Boltzmann equation in PET-MAD, on a structure that the potential relaxed and DFT didn't predicts that tetragonal LiBO2 (temperature: 300) has a mean lattice thermal conductivity κ_L at room temperature (BTE, machine learning potential) of 32.20 W/(m·K), a BTE-calculated κ_latt in the direction of easiest heat flow at room temperature (ML interatomic potential) of 32.84 W/(m·K), a min. principal κ_L (300 K, BTE, MLIP) of 30.92 W/(m·K), a lattice thermal conductivity anisotropy ratio κ_max/κ_min at room temperature (BTE, machine-learned potential) of 1.06, a direction-averaged LTC in the isotopically pure limit at room temperature (MLP-based phonon BTE) of 33.36 W/(m·K) and a mean relative phonon linewidth at room temperature (BTE, machine-learning potential) of 0.80 %.
Boltzmann equation in PET-MAD, on a structure that the potential relaxed and DFT didn't predicts that La2MgO2S2 (space group R-3m) (temperature: 300) has a mean lattice thermal conductivity κ_L at room temperature (BTE, machine learning potential) of 4.59 W/(m·K), a BTE-calculated κ_latt in the direction of easiest heat flow at room temperature (ML interatomic potential) of 5.70 W/(m·K), a min. principal κ_L (300 K, BTE, MLIP) of 2.37 W/(m·K), a lattice thermal conductivity anisotropy ratio κ_max/κ_min at room temperature (BTE, machine-learned potential) of 2.40, a direction-averaged LTC in the isotopically pure limit at room temperature (MLP-based phonon BTE) of 4.62 W/(m·K) and a mean relative phonon linewidth at room temperature (BTE, machine-learning potential) of 2.23 %.